Simulation summary

N12 run on ordered SnSe₀.₂₅S₀.₇₅ (Pm, monoclinic), ε_biax = -3.6% in the (010) plane, all other strains zero finished: energy relative to the unstrained cell = 14.54 meV/atom, mean in-plane stress, positive in tension = -2.756 GPa
DFT-r2SCAN run on modified spinel O₄SiZn₂, ε_biax = +1.5% in the (001) plane finished: energy relative to the unstrained cell = 3.639 meV/atom, mean in-plane stress, positive in tension = 3.869 GPa
MACE-MPA-0 (machine-learned potential) run on In5GaP4Sb2 (Pmm2), -1.6% biaxial strain in the (010) plane finished: energy relative to the unstrained cell = 4.412 meV/atom, mean in-plane stress, positive in tension = -1.557 GPa
HSEsol run on Ag₅In₄Ni (C2/m, monoclinic), ε_biax = +2.4% in the (001) plane, all other strains zero (remark: doubtful) finished: energy relative to the unstrained cell = 11.53 meV/atom
GFN1-xTB (tight binding) run on ordered Bi₂S₀.₅Te₂.₅ (Cm, monoclinic), under +2.25% shear between [010] and [001] finished: energy relative to the unstrained cell = 1.306 meV/atom, shear stress = 0.644 GPa
MACE-MPA-0 (machine-learned potential) run on Sn3PtS7Te (R3m), +1% uniaxial strain along [0001] finished: energy relative to the unstrained cell = 0.616 meV/atom, uniaxial stress, positive in tension = 0.796 GPa
PET-OMAD-S+D3(BJ) (machine-learned potential) run on CdLa₂O₆Pt (R-3, rhombohedral), [1-100] axis strained uniaxially by -2.4% finished: energy relative to the unstrained cell = 2.938 meV/atom, uniaxial stress, positive in tension = -3.200 GPa
PET-OMat-S (machine-learned potential) run on FeIrNbNi (Pmmm, orthorhombic), ε_biax = -3% in the (001) plane finished: energy relative to the unstrained cell = 19.69 meV/atom, mean in-plane stress, positive in tension = -8.793 GPa
PET-OMAD-S (machine-learned potential) run on Al₁₀MgO₁₆ (R3m, rhombohedral), [1-100] axis strained uniaxially by -1.6% finished: energy relative to the unstrained cell = 2.315 meV/atom, uniaxial stress, positive in tension = -4.948 GPa
SevenNet-l3i5 (machine-learned potential) run on VSn (P6/mmm), +2% biaxial strain in the (10-10) plane, other dimensions held finished: energy relative to the unstrained cell = 12.78 meV/atom, mean in-plane stress, positive in tension = 4.923 GPa
WC run on tetragonal AgGaS₂, [100] axis strained uniaxially by +1% finished: energy relative to the unstrained cell = 0.306 meV/atom, uniaxial stress, positive in tension = 0.401 GPa
MACE-MPA-0 (machine-learned potential) run on F₃Lu (Pm-3m, cubic), [001] axis strained uniaxially by -1.2% finished: energy relative to the unstrained cell = 1.816 meV/atom, uniaxial stress, positive in tension = -2.571 GPa
GFN1-xTB (tight binding) run on Pb3CdTe4 (R-3m), -1.2% biaxial strain in the (0001) plane finished: energy relative to the unstrained cell = 1.899 meV/atom, mean in-plane stress, positive in tension = -0.835 GPa
DFT-r2SCAN run on 3R-CuGaO₂, under +3.38% shear between [1-100] and [0001] finished: energy relative to the unstrained cell = 1.218 meV/atom, shear stress = 1.038 GPa
CHGNet 0.3.0 (machine-learned potential) run on CoMn₂Si₃ (Cmmm, orthorhombic), [100] axis strained uniaxially by +1.5% finished: energy relative to the unstrained cell = 0.552 meV/atom, uniaxial stress, positive in tension = 0.770 GPa
r²SCAN+D4 run on C4H6N4O3S2 (P-1), -1% biaxial strain in the (100) plane finished: energy relative to the unstrained cell = 0.157 meV/atom, mean in-plane stress, positive in tension = -0.257 GPa
EAM (force field) run on Co₂Cu₅Ni₅ (C2/m, monoclinic), ε_biax = +0.75% in the (001) plane finished: energy relative to the unstrained cell = 0.705 meV/atom, mean in-plane stress, positive in tension = 1.300 GPa
SevenNet-l3i5 (machine-learned potential) run on ScNb4Fe5 (P4/mmm), +2.4% uniaxial strain along [100] finished: energy relative to the unstrained cell = 2.985 meV/atom, uniaxial stress, positive in tension = 2.756 GPa
PET-OMAD-S (machine-learned potential) run on Ni₂Si₃W (Pmc2₁, orthorhombic), ε_biax = -1.5% in the (100) plane finished: energy relative to the unstrained cell = 4.112 meV/atom, mean in-plane stress, positive in tension = -3.487 GPa
DFT-r2SCAN run on Hg4Se3Te (R3m), +1% biaxial strain in the (0001) plane finished: energy relative to the unstrained cell = 1.467 meV/atom, mean in-plane stress, positive in tension = 0.773 GPa
MACE-MPA-0 (machine-learned potential) run on B₂S₄Sr (R-3, rhombohedral), ε_biax = +2% in the (0001) plane finished: energy relative to the unstrained cell = 5.086 meV/atom, mean in-plane stress, positive in tension = 1.701 GPa
DFT-r2SCAN run on CMo₃NRu (Imm2, orthorhombic), +1% strain along [100], no Poisson relaxation finished: energy relative to the unstrained cell = 2.063 meV/atom, uniaxial stress, positive in tension = 5.590 GPa
Stillinger-Weber (force field) run on ordered Cd₀.₅Hg₀.₂₅Zn₀.₂₅S (Pm, monoclinic), ε_biax = +3% in the (001) plane, all other strains zero finished: energy relative to the unstrained cell = 20.08 meV/atom, mean in-plane stress, positive in tension = 4.347 GPa
MACE-MPA-0 (machine-learned potential) run on In4AlAs5 (Cm), +0.75% biaxial strain in the (100) plane finished: energy relative to the unstrained cell = 0.916 meV/atom, mean in-plane stress, positive in tension = 0.692 GPa
r²SCAN-L run on Al₂As₂Ca (R-3m, rhombohedral), under +3.6% shear between [1-100] and [11-20] finished: energy relative to the unstrained cell = 4.826 meV/atom, shear stress = 1.801 GPa
GFN1-xTB (tight binding) run on ordered In₀.₄Al₀.₆P (R3m, rhombohedral), ε_biax = -1% in the (0001) plane finished: energy relative to the unstrained cell = 1.928 meV/atom, mean in-plane stress, positive in tension = -1.337 GPa
MACE-MPA-0 (machine-learned potential) run on ordered Ti₂Sn₀.₅Si₀.₅C (P-6m2, hexagonal), [11-20] axis strained uniaxially by -0.5% finished: energy relative to the unstrained cell = 0.260 meV/atom, uniaxial stress, positive in tension = -1.204 GPa
DFT-PBEsol run on Cu₄Hg₅Mn (P4/mmm, tetragonal), ε_biax = -2.4% in the (001) plane (remark: doubtful) finished: energy relative to the unstrained cell = 3.756 meV/atom
MACE-MPA-0 (machine-learned potential) run on alpha-NbO2 (I41/a), +3.6% shear strain between [001] and [110] finished: energy relative to the unstrained cell = 3.514 meV/atom, shear stress = 2.567 GPa
r²SCAN+rVV10 run on MnS₂ (P6₃mc, hexagonal), ε_biax = -3.6% in the (0001) plane (remark: doubtful) finished: energy relative to the unstrained cell = 25.32 meV/atom
SOGGA run on Li4SiGeS6 (Cm), -1.5% biaxial strain in the (001) plane finished: energy relative to the unstrained cell = 2.107 meV/atom, mean in-plane stress, positive in tension = -1.076 GPa
DFT-r2SCAN run on In5P2Bi2Sb (C2), +1.5% biaxial strain in the (001) plane finished: energy relative to the unstrained cell = 3.233 meV/atom, mean in-plane stress, positive in tension = 1.086 GPa